DFT results

rev-vdW-DF2 run on AlCl3 adsorbed on Al/Co-terminated CoAl(110) precovered with 3.3 CH2CHCH2 per nm², 0.91 nm² cell finished: shortest bond from adsorbate Al to surface Co = 2.35 Å, shortest bond from adsorbate Al to surface Al = 3.11 Å, shortest bond from adsorbate Cl to surface Co = 2.35 Å, longest Al-Cl bond length within the adsorbate = 2.30 Å